Calculated properties

| Crystal | Space group | Case | Method | Remark | Result |
|---|---|---|---|---|---|
| Zn at an Ru site in a-Ru₇₀Ta₃₀ | - | mean over sites | PBEsol on r2SCAN geometries | not checked against measurements; a learned potential made the glass | substitution energy relative to bulk Zn and bulk Ru 0.09 eV |
| gas-phase insertion WH2Cp2 + SiHCl → WH(SiH2Cl)Cp2 | - | - | ωB97M-V//ωB97X-D3(BJ) | this method missed its lab check on transition metals' reaction enthalpies | H(products) − H(reactants) at 298 K -241.9 kJ/mol; free enthalpy of reaction ΔrG at 100 °C and 1 bar -175.3 kJ/mol; free enthalpy of reaction ΔrG at 200 °C and 1 bar -156.8 kJ/mol; free enthalpy of reaction ΔrG at 300 °C and 1 bar -138.3 kJ/mol; free enthalpy of reaction ΔrG at 400 °C and 1 bar -119.9 kJ/mol |
| HfO₂ (polar orthorhombic Pca2₁) doped with Gd on 6.25% of the cation sublattice and charge-balanced by vacancies on 1.56% of O sites | - | clamped to the polar phase's (111) plane at -3% biaxial strain, in its own lowest orientation, one quasi-random Hf30Gd2O63 cell | r²SCAN | not checked against measurements | shortest edge length of the pseudo-cubic unit cell 5.024 angstrom; pseudocubic lattice parameter bpc, with apc ≤ bpc ≤ cpc 5.063 angstrom; long-axis lattice parameter of the pseudocubic cell 5.199 angstrom |
| IrH(PF₃)₄* → Ir(PF₃)₄* + H* on Ir(111) precovered with 5.6 NH/nm² | - | 1.61 nm² cell | RPBE//rev-vdW-DF2 | the layer has a lower arrangement that the search missed; the search may have missed a lower arrangement of the layer; the reactant is unbound in this method, so this means little | activation barrier relative to the adsorbed reactant 0.84 eV |
| an In dangling bond (backed by two As and one O) near the interface of Al2O3 on In-terminated InAs(001) | - | 0.7 Å into the InAs from interface 2, the lower cation-terminated (001) face of InAs against Al2O3, total charge +1, reaction: In-H + H on an anion → bare In + H2 | HISS | one path at one site in one model; not checked against measurements | energy of the initial configuration referenced to the lone neutral dangling bond, a free H₂ molecule and a hole at the InAs VBM -1.68 eV; relative TS energy (reference: neutral dangling bond alone + H₂ gas + hole at Ev of InAs) -0.83 eV; ΔE of the final state (reference: dangling bond alone at q = 0, free H₂, one hole at the InAs VBM) -0.94 eV |
| the product complex of the gas-phase protolysis Rh(CH2CHCH2)3 + HBr → Rh(CH2CHCH2)2Br + CH3CHCH2 | - | singlet | ωB97X-D3(BJ) | - | interatomic distance R(Rh-C) for the bond cleaved during the reaction 2.27 angstrom; Mayer bond order of the Rh–C bond broken in the reaction 0.89; interatomic distance R(H-Br) for the bond cleaved during the reaction 2.77 angstrom; Mayer bond order of the H–Br bond broken in the reaction 0.00; d(Rh–Br) for the bond formed by the reaction 2.53 angstrom; Mayer bond order of the new Rh–Br bond made by the reaction 0.74 |
| slab of Si(110) whose top-layer atoms are each capped with one H | - | etch step (*Si)(*SiH)2SiH + H2O2(g) → (*Si)(*SiH)2Si(OH) + H2O(g) (H2O2 replacing H), 1.25 nm² cell | r2SCAN+rVV10 | not checked against measurements | ΔE_ads prior to reaction (< 0 when bound) -0.20 eV; energy of the separated products relative to the separated reactants -4.25 eV |
| cubic Y₂O₃ | Ia3̄, no. 206 | V_{O}–Ca_{Y} pair, charge 0, spin 1/2, on the Y site with 6 O at a mean 2.28 Å, about C1 symmetry, nucleus: O with 4 Y at 2.22 to 2.36 Å, 2.22 Å from the atom with the most spin | HSE06 | - | ¹⁷O principal hyperfine coupling constant (smallest in magnitude) -8.34 MHz; oxygen-17 hyperfine interaction tensor eigenvalue with the middle absolute value -8.78 MHz; principal component of A(¹⁷O) with the largest absolute value -17.2 MHz; core contribution to the ¹⁷O Fermi contact term 2.05 MHz |
| MoPt2-type WPt₂ | - | - | HSE06 | not checked against measurements | AFS (sum of spin-up and spin-down) 32.6 Å⁻²; ⟨vF⟩ 7.88 ×10⁵ m/s; N(EF) 0.458 states/(eV atom) |
| N DB with two Si back bonds and one Ga back bond near the Si₃N₄/GaN interfaces on the polar faces | - | 1.3 Å into the amorphous Si3N4 from interface 1, the Ga face, (0001), of GaN against Si3N4, Fermi level at the VBM of GaN, against H2 molecules | HISS | one site in one model; not checked against measurements | defect formation energy from the H-passivated site, charge state +1 1.15 eV; defect formation energy from the H-passivated site, charge state -1 3.78 eV |
| a-InGaZnO₄ (6.9 OH/nm²) | - | band of the symmetric Mo-O stretch of O bonded to Mo (one mode per cell) at the reacting site before the step O-MoO2Cl* + H2O → O-MoO2(OH)* + HCl (earlier: MoO2Cl2 binds at O-H and loses Cl as HCl), 1.2 nm² cell | r2SCAN+rVV10 | one small patch, and a learned potential made the glass | mean bond distance of the stretching bonds 1.700 angstrom; bond-parallel Cartesian force constant k∥ between the two bonded atoms 45.0 eV/Å² |
| LaF₃(0001) | - | ligand transfer F* + SiHCl(CH3)2 → H* + SiFCl(CH3)2, which hands H to a top La atom (originally bonded to 9 F), 1.33 nm² cell | ωB97M-V//r2SCAN+rVV10 | not checked against measurements; a ligand lies under the surface in that form | energy of reaction from isolated reactants to desorbed products, with the surface in its most stable structure found 0.86 eV |